crystal	space group	theory	remark	net spin moment [μ_B/atom]
NaSrVO4	P21/c, no. 14	DFT-r2SCAN	-	0.0
KMnFeS3	C2221	DFT-r2SCAN	-	0.0
Nd5Fe2O12	C2, no. 5	r²SCAN+U	4f moments left out; the magnetic order is undecided	0.4
Ni3Sb2S2	I213, no. 199	DFT-r2SCAN	-	0.0